{"compound": "HfAu2Zn8", "space_group": "Immm", "method": "r2SCAN", "modulus of the gold nuclear quadrupole coupling e²Qq/h [MHz]": 173, "Au NQR frequency ν_NQR (highest line) [MHz]": 86.6}
{"compound": "Au2BaSi", "space_group": "I-42d", "method": "r2SCAN", "modulus of the gold nuclear quadrupole coupling e²Qq/h [MHz]": 576, "Au NQR frequency ν_NQR (highest line) [MHz]": 305}
{"compound": "AuGe2LaPd", "space_group": "P4/nmm", "method": "r2SCAN", "modulus of the gold nuclear quadrupole coupling e²Qq/h [MHz]": 148, "Au NQR frequency ν_NQR (highest line) [MHz]": 74.1}
{"compound": "CeCu2LaO2S2", "space_group": "P4mm", "method": "r2SCAN", "modulus of the copper nuclear quadrupole coupling e²Qq/h [MHz]": 4.32, "Cu NQR frequency ν_NQR (highest line) [MHz]": 2.28, "V_zz(O) [×10²¹ V/m²]": 0.96, "EFG asymmetry parameter η at the O site": 0.23, "modulus of the oxygen nuclear quadrupole coupling e²Qq/h [MHz]": 0.596, "O NQR frequency ν_NQR (highest line) [MHz]": 0.177}
{"compound": "Al3IrLa", "space_group": "I4mm", "method": "r2SCAN", "modulus of the iridium nuclear quadrupole coupling e²Qq/h [MHz]": 15.3, "Ir NQR frequency ν_NQR (highest line) [MHz]": 7.67}
{"compound": "AuMg2Pd5", "space_group": "I4/mmm", "method": "r2SCAN", "modulus of the gold nuclear quadrupole coupling e²Qq/h [MHz]": 184, "Au NQR frequency ν_NQR (highest line) [MHz]": 92.2}
{"compound": "Br2Cl2HgK2", "space_group": "Pbam", "method": "r2SCAN+rVV10", "modulus of the mercury nuclear quadrupole coupling e²Qq/h [MHz]": 163, "Hg NQR frequency ν_NQR (highest line) [MHz]": 82.6}
{"compound": "MoNbPtRh", "space_group": "Pmmm", "method": "r2SCAN", "modulus of the molybdenum nuclear quadrupole coupling e²Qq/h [MHz]": 0.888, "Mo NQR frequency ν_NQR (highest line) [MHz]": 0.253, "EFG asymmetry parameter η at the Rh site": 0.74, "V_zz(Pt) [×10²¹ V/m²]": -3.72, "EFG asymmetry parameter η at the Pt site": 0.83}
{"compound": "AuCsSe2", "space_group": "Cmcm", "method": "r2SCAN+rVV10", "modulus of the gold nuclear quadrupole coupling e²Qq/h [MHz]": 282, "Au NQR frequency ν_NQR (highest line) [MHz]": 146}
{"compound": "Ba2Au6GaSi2", "space_group": "R-3m", "method": "r2SCAN", "modulus of the gold nuclear quadrupole coupling e²Qq/h [MHz]": 496, "Au NQR frequency ν_NQR (highest line) [MHz]": 250}
{"compound": "Mg2Sr3", "space_group": "R-3c", "method": "r2SCAN", "modulus of the magnesium nuclear quadrupole coupling e²Qq/h [MHz]": 0.864, "Mg NQR frequency ν_NQR (highest line) [MHz]": 0.255}
{"compound": "Au2IrMg8", "space_group": "C2/m", "method": "r2SCAN", "modulus of the gold nuclear quadrupole coupling e²Qq/h [MHz]": 168, "Au NQR frequency ν_NQR (highest line) [MHz]": 88.3}
{"compound": "GaMgPt", "space_group": "P63/mmc", "method": "r2SCAN", "modulus of the magnesium nuclear quadrupole coupling e²Qq/h [MHz]": 0.211, "Mg NQR frequency ν_NQR (highest line) [MHz]": 0.063, "V_zz(Pt) [×10²¹ V/m²]": 19.8, "EFG asymmetry parameter η at the Pt site": 0.00}
{"compound": "Au2Ga4Pd", "space_group": "C2/m", "method": "r2SCAN", "modulus of the gold nuclear quadrupole coupling e²Qq/h [MHz]": 259, "Au NQR frequency ν_NQR (highest line) [MHz]": 148}
{"compound": "AlBaIr", "space_group": "Pnma", "method": "r2SCAN", "modulus of the iridium nuclear quadrupole coupling e²Qq/h [MHz]": 191, "Ir NQR frequency ν_NQR (highest line) [MHz]": 107}
{"compound": "Ir2Ni", "space_group": "I4/mmm", "method": "r2SCAN", "modulus of the iridium nuclear quadrupole coupling e²Qq/h [MHz]": 67.3, "Ir NQR frequency ν_NQR (highest line) [MHz]": 33.6}
{"compound": "Ag2AuZr", "space_group": "I-4m2", "method": "r2SCAN", "modulus of the gold nuclear quadrupole coupling e²Qq/h [MHz]": 135, "Au NQR frequency ν_NQR (highest line) [MHz]": 67.5}
{"compound": "Al3AuIr2Zr3", "space_group": "P-62m", "method": "r2SCAN", "modulus of the iridium nuclear quadrupole coupling e²Qq/h [MHz]": 909, "Ir NQR frequency ν_NQR (highest line) [MHz]": 455, "V_zz(Au) [×10²¹ V/m²]": 24.7, "EFG asymmetry parameter η at the Au site": 0.00, "modulus of the gold nuclear quadrupole coupling e²Qq/h [MHz]": 326, "Au NQR frequency ν_NQR (highest line) [MHz]": 163}
{"compound": "C2IrLa", "space_group": "Amm2", "method": "r2SCAN", "modulus of the iridium nuclear quadrupole coupling e²Qq/h [MHz]": 1326, "Ir NQR frequency ν_NQR (highest line) [MHz]": 664}
{"compound": "AuNbZn4", "space_group": "P6/mmm", "method": "r2SCAN", "modulus of the gold nuclear quadrupole coupling e²Qq/h [MHz]": 363, "Au NQR frequency ν_NQR (highest line) [MHz]": 182}
{"compound": "AuBiPd6", "space_group": "P4/mmm", "method": "r2SCAN", "modulus of the bismuth nuclear quadrupole coupling e²Qq/h [MHz]": 2.36, "Bi NQR frequency ν_NQR (highest line) [MHz]": 0.393}
{"compound": "GeIrLa", "space_group": "Pnma", "method": "r2SCAN", "modulus of the iridium nuclear quadrupole coupling e²Qq/h [MHz]": 522, "Ir NQR frequency ν_NQR (highest line) [MHz]": 261}
{"compound": "Cu2AuGa", "space_group": "Pmmn", "method": "r2SCAN", "modulus of the gold nuclear quadrupole coupling e²Qq/h [MHz]": 140, "Au NQR frequency ν_NQR (highest line) [MHz]": 71.1}
{"compound": "Cl4F2IrRb2", "space_group": "C2/m", "method": "r2SCAN+rVV10", "modulus of the iridium nuclear quadrupole coupling e²Qq/h [MHz]": 799, "Ir NQR frequency ν_NQR (highest line) [MHz]": 401}